Compound	Space group	System	Method	Remark	Result
an O vacancy near the interface of amorphous Al2O3 on bixbyite In2O3(001)	-	2.4 Å into the bixbyite In2O3 from interface 1, total charge 0, reaction: the O vacancy + H2 → 2 H on its cations	RPBE	one path at one site in one model; not checked against measurements	E_TS − E_IS 0.49 eV
the gas-phase dissociation SO2(OH) → SO2 + OH	-	-	PBE0-D3(BJ)//ωB97X-D3(BJ)	not checked against measurements	bond dissociation energy at 0 K 1.36 eV
Ga dangling bond (backed by two As and one O) with Si in place of the Ga near the interface of Al2O3 on cation-terminated In0.5Ga0.5As(001)	-	0.4 Å below interface 1 on the In₀.₅Ga₀.₅As side, top Al₂O₃/cation-terminated In₀.₅Ga₀.₅As(001) interface	TASK	one site in one model; the defect moves or rebonds away from this site; the same calculation in HSE06 missed its lab check	E_t − E_v (+2/+1), In₀.₅Ga₀.₅As 0.02 eV; E_t − E_v (+1/0), In₀.₅Ga₀.₅As 0.32 eV
decomposition of adsorbed SiCl₃ to adsorbed SiCl₂ and adsorbed Cl on silicon-terminated TiSi(210) (indexed with b < c < a)	-	-	optB88-vdW//rev-vdW-DF2	not checked against measurements	energy change of the surface reaction, each species adsorbed on its own -0.14 eV
a-InGaZnO (In:Ga:Zn = 3:1:2) with one O atom replaced by N	-	parent site O, CN = 4: Ga 1.95 Å, In 2.08 Å, In 2.19 Å, In 2.27 Å, Fermi level: CBM, references: ½N₂, ½O₂	HSE06 (relaxed in HSE06)	a learned potential made the glass; not checked against measurements, and a related check on crystals missed; one site in one model	formation energy of the defect in the +1 charge state 4.75 eV; formation energy of the defect in the 0 charge state 4.59 eV; formation energy of the defect in the -1 charge state 3.51 eV
gaseous OsMe	-	name: methylosmium	r2SCAN-D4//ωB97X-D3(BJ)	not checked against measurements; a ground state's spin is unsure	AEA 1.08 eV; vertical electron detachment energy of the anion 1.12 eV
aqueous half-reaction [Co(C2H3O2)(H2O)5]²⁺ + e⁻ ⇌ [Co(C2H3O2)(H2O)5]⁺	-	ligand, in any protonation state: acetate	PBE0-D3(BJ)/SMD//B3LYP-D4 with 12 explicit outer waters	the method's mean absolute error on like measurements is 0.19 V	standard electrode potential relative to the standard hydrogen electrode (SHE) 1.93 V
HfO₂	P2₁/c	monoclinic baddeleyite, a < b < c, β = 100°, under negative hydrostatic pressure	r²SCAN	-	change in volume at 0.8% average linear strain 2.4 %; change in volume at 1.4% average linear strain 4.3 %; change in volume at 1.7% average linear strain 5.2 %; change in volume at 2% average linear strain 6.1 %; change in volume at 2.5% average linear strain 7.7 %; change in volume at 3% average linear strain 9.3 %
gas-phase dissociative ionization e⁻ + guan → CH3CHNC(N(CH3)2)NCH(CH3)2 + CH3⁺ + 2 e⁻	-	parent molecule: the neutral radical of the N,N'-diisopropyl-2-dimethylamidoguanidinato ligand	B2GP-PLYP-D3(BJ)//ωB97X-D3(BJ)	not checked against measurements	0 K thermochemical limit for the reaction 10.49 eV
low quartz (SiO₂)	-	P–F defect pair (P_{Si}–F_{O}), charge +1, spin 1/2, about C1 symmetry, nucleus: Si with 4 O at 1.59 to 1.68 Å, 2.97 Å from the atom with the most spin, mean of 2 alike	DD-PBE0 on HSE06 geometries	this charge is never the stable one; the isotropic part lacks core polarization	isotropic ²⁹Si hyperfine parameter A_iso 3.41 MHz; A_dip(²⁹Si) (A∥ = A_iso + 2A_dip) 0.32 MHz
gas-phase reaction Zn(vinyl)2 → ZnH(vinyl) + C2H2	-	-	CCSD(T)//PBE0-D3(BJ)	not checked against measurements	enthalpy of reaction at 298 K 162.7 kJ mol⁻¹
amorphous TiO2 with 4.1 OH per nm²	-	reaction O-H* + HfCl4 → O-HfCl3* + HCl at a full inhibitor layer of 3-hexyne (bound by hexyne + H* → C6H11*; 2.7 per nm²), less one molecule per cell,, 1.46 nm² cell	r2SCAN+rVV10	an unconfirmed saddle; one patch of a glass that a learned potential made	r‡(H–Cl) for the reacting atoms 1.45 Å; r‡(Hf–O) for the reacting atoms 2.12 Å; r‡(O–H) for the reacting atoms 1.34 Å; r‡(Hf–Cl) for the reacting atoms 2.77 Å